Calculated properties

We ran DFT-r2SCAN on the (0 1 0) surface of cesium tin mercury telluride Cs2SnHg2Te4 (C2/m, monoclinic) (9.4 Å thick film) and found that its VBM depth below vacuum is 3.94 eV.
When a 2D form of cadmium zinc selenide CdZn2Se3 is calculated with DFT-HSE06, the VBM depth below vacuum is 6.62 eV.